Calculated properties

monoclinic LiAgSe in #4, (100) surface, 12.3 Å thick layer
functional: PBEsol
mean distance to the nearest neighbour: 2.537 Å
distance between the film's outermost nuclei: 11.85 Å
shortest distance between two atoms: 2.459 Å

rhombohedral VNbC2 in #166, (10-10) surface, 3.5 Å thick layer
functional: PBE
mean distance to the nearest neighbour: 2.037 Å
distance between the film's outermost nuclei: 2.218 Å
shortest distance between two atoms: 1.989 Å

monoclinic Cu3Al2 in #12, (001) surface, 8.6 Å thick layer
functional: PBE
mean distance to the nearest neighbour: 2.503 Å
distance between the film's outermost nuclei: 7.205 Å
shortest distance between two atoms: 2.475 Å

monteponite (cadmium oxide), (110) surface, 6.8 Å thick layer
functional: PBE
mean distance to the nearest neighbour: 2.271 Å
distance between the film's outermost nuclei: 4.881 Å
shortest distance between two atoms: 2.261 Å